1. normal O site near the interface of an amorphous Al2O3 film on amorphous InGaZn4O7, 0.2 Å into the amorphous Al2O3 from interface 1, total charge +1, reaction: O-H → H on another O, sought towards the channel's middle: HSE06 + transition-state theory with a kT/h prefactor (remark: one path at one site in one model; the reactants have a lower arrangement; not checked against measurements) log10 of the zero-point-corrected forward rate per second (at 125 °C) 2.8, log10 of the zero-point-corrected forward rate per second (at 400 °C) 7.1
2. C DB with three Si nearest neighbours near the interface of SiO2/4H-SiC, polar faces, 0.8 Å into the 4H-SiC from interface 2, the C face, (000-1), of 4H-SiC against SiO2, total charge 0, reaction: C-H + HCl → C-Cl + H2: RPBE + transition-state theory with a kT/h prefactor (remark: one path at one site in one model; not checked against measurements) log10 of the zero-point-corrected forward rate per second (at 125 °C) -65.3, log10 of the zero-point-corrected forward rate per second (at 400 °C) -33.1, log10 of the zero-point-corrected reverse rate per second (at 125 °C) -34.7, log10 of the zero-point-corrected reverse rate per second (at 400 °C) -15.0
3. SiO2/Si(001) interface (model 2), Si dangling bond (backed by three Si, a centre of the Pb family) near the interface, 1.1 Å into the Si from interface 1, total charge 0, reaction: Si-H → H in one of that atom's back bonds: HISS + transition-state theory with a kT/h prefactor (remark: one path at one site in one model; the same calculation in HSE06 missed its lab check) log10 of the zero-point-corrected forward rate per second (at 125 °C) -10.0, log10 of the zero-point-corrected forward rate per second (at 400 °C) -0.4, log10 of the zero-point-corrected reverse rate per second (at 125 °C) 9.6, log10 of the zero-point-corrected reverse rate per second (at 400 °C) 11.2
4. an O vacancy near the interface of SiO2 on Si0.75Ge0.25(001) strained to Si, 0.1 Å into the amorphous SiO2 from interface 1, total charge 0, reaction: Si-Si + H2O → Si-OH + H-Si: r²SCAN+rVV10 + transition-state theory with a kT/h prefactor (remark: one path at one site in one model; not checked against measurements) log10 of the zero-point-corrected forward rate per second (at 125 °C) -5.1, log10 of the zero-point-corrected forward rate per second (at 400 °C) 2.5, log10 of the zero-point-corrected reverse rate per second (at 125 °C) -20.1, log10 of the zero-point-corrected reverse rate per second (at 400 °C) -6.4
5. an O vacancy near the interface of amorphous SiO2 on amorphous InGaZnO4, 5.9 Å into the amorphous SiO2 from interface 2, total charge 0, reaction: Si-Si + H2 → Si-H + H-Si: HISS + transition-state theory with a kT/h prefactor (remark: one path at one site in one model; may include a change elsewhere in the stack; not checked against measurements) log10 of the zero-point-corrected forward rate per second (at 125 °C) -21.6, log10 of the zero-point-corrected forward rate per second (at 400 °C) -7.3, log10 of the zero-point-corrected reverse rate per second (at 125 °C) -14.4, log10 of the zero-point-corrected reverse rate per second (at 400 °C) -3.0
6. Si DB (back bonds: 2 Ge, 1 Si) near the HfO2/SiO2/Si0.75Ge0.25(001) interface (Si0.75Ge0.25 pseudomorphic to Si), 0.6 Å into the Si0.75Ge0.25 from interface 4, the lower (001) face of Si0.75Ge0.25 against SiO2, total charge 0, reaction: Si• + H2O → Si-OH + H: HISS + transition-state theory with a kT/h prefactor (remark: one path at one site in one model; the released atom ends up bonded, not free; may include a change elsewhere in the stack; not checked against measurements) log10 of the zero-point-corrected forward rate per second (at 125 °C) -1.1, log10 of the zero-point-corrected forward rate per second (at 400 °C) 4.8, log10 of the zero-point-corrected reverse rate per second (at 125 °C) -4.3, log10 of the zero-point-corrected reverse rate per second (at 400 °C) 2.9
7. •Ga≡N3 defect near the interface of Si3N4 on polar-face Al0.25Ga0.75N, 0.6 Å into the Al0.25Ga0.75N from interface 1, the metal face, (0001), of Al0.25Ga0.75N against Si3N4, total charge 0, reaction: Ga-H + H′2 → Ga-H′ + HH′: HISS + transition-state theory with a kT/h prefactor (remark: one path at one site in one model; the bonds that change differ from those named; not checked against measurements) log10 of the zero-point-corrected forward rate per second (at 125 °C) 2.4, log10 of the zero-point-corrected forward rate per second (at 400 °C) 6.9, log10 of the zero-point-corrected reverse rate per second (at 125 °C) 2.4, log10 of the zero-point-corrected reverse rate per second (at 400 °C) 6.9
8. Si2N2O/Si(001) interface with a nearby nitrogen vacancy, 1.4 Å into the amorphous Si2N2O from interface 1, total charge +2, reaction: H in the N vacancy → the vacancy + H on a nearby anion: r²SCAN + transition-state theory with a kT/h prefactor (remark: one path at one site in one model; not checked against measurements) log10 of the zero-point-corrected forward rate per second (at 125 °C) -4.7, log10 of the zero-point-corrected forward rate per second (at 400 °C) 2.7
9. Si dangling bond back-bonded to two Si and one O near the HfSiO4/Si(001) interface, 0.6 Å into the Si from interface 2, the lower (001) face of Si against HfSiO4, total charge 0, reaction: Si• + H2 → Si-H + H: r²SCAN + transition-state theory with a kT/h prefactor (remark: one path at one site in one model; the released atom ends up bonded, not free; the same calculation in HSE06 missed its lab check) log10 of the zero-point-corrected forward rate per second (at 125 °C) 5.0, log10 of the zero-point-corrected forward rate per second (at 400 °C) 8.5, log10 of the zero-point-corrected reverse rate per second (at 125 °C) 1.2, log10 of the zero-point-corrected reverse rate per second (at 400 °C) 6.2
10. a regular Al-O bond near the interface of amorphous Al2O3 on amorphous In3GaZn2O8, 0.0 Å into the amorphous Al2O3 from interface 1, total charge 0, reaction: among the atoms of Al-O + H2, a step that breaks In-O, In-O, Zn-O, O-Al, O-Al, Al-O and H-H and forms Ga-H, Ga-O, In-H, Zn-O, Zn-O, O-Al, O-H and Al-O: HSE06 + transition-state theory with a kT/h prefactor (remark: one path at one site in one model; a more direct path may be much lower; may include a change elsewhere in the stack; more than one step, with one saddle converged; not checked against measurements) log10 of the zero-point-corrected forward rate per second (at 125 °C) -19.0, log10 of the zero-point-corrected forward rate per second (at 400 °C) -5.7, log10 of the zero-point-corrected reverse rate per second (at 125 °C) -13.6, log10 of the zero-point-corrected reverse rate per second (at 400 °C) -2.6
11. normal O site near the interface of an amorphous HfO2 film on amorphous InGaZn4O7, 4.0 Å into the amorphous InGaZn4O7 from interface 1, total charge +1, reaction: O-H → H on another O, sought towards the channel's middle: HISS + transition-state theory with a kT/h prefactor (remark: one path at one site in one model; may include a change elsewhere in the stack; not checked against measurements) log10 of the zero-point-corrected forward rate per second (at 125 °C) 2.1, log10 of the zero-point-corrected forward rate per second (at 400 °C) 6.7, log10 of the zero-point-corrected reverse rate per second (at 125 °C) -1.8, log10 of the zero-point-corrected reverse rate per second (at 400 °C) 4.4
12. DB_As (back bonds to two Ga) near the interface between Al2O3 and (001)-oriented GaAs with As termination, 0.7 Å into the GaAs from interface 1, the upper As-terminated (001) face of GaAs against Al2O3, total charge 0, reaction: among the atoms of As• + HF, a step that breaks As-As, O-Al and F-H and forms As-H, As-As and Al-F: HISS + transition-state theory with a kT/h prefactor (remark: one path at one site in one model; a more direct path may be much lower; an end point may not be fully relaxed; may include a change elsewhere in the stack; not checked against measurements) log10 of the zero-point-corrected forward rate per second (at 125 °C) 8.4, log10 of the zero-point-corrected forward rate per second (at 400 °C) 10.5
13. normal O site near the interface of an amorphous Al2O3 film on amorphous InGa3Zn2O8, 1.9 Å into the amorphous Al2O3 from interface 2, total charge +1, reaction: O-H → H on another O, sought towards the channel's middle: HISS + transition-state theory with a kT/h prefactor (remark: one path at one site in one model; not checked against measurements) log10 of the zero-point-corrected forward rate per second (at 125 °C) 6.6, log10 of the zero-point-corrected forward rate per second (at 400 °C) 9.4
14. Si dangling bond back-bonded to two Si and one O near the Al2O3/Si(001) interface, 0.6 Å into the Si from interface 1, the upper (001) face of Si against Al2O3, total charge 0, reaction: Si-H → H in one of that atom's back bonds: HISS + transition-state theory with a kT/h prefactor (remark: one path at one site in one model; the same calculation in HSE06 missed its lab check) log10 of the zero-point-corrected forward rate per second (at 125 °C) -15.3, log10 of the zero-point-corrected forward rate per second (at 400 °C) -3.6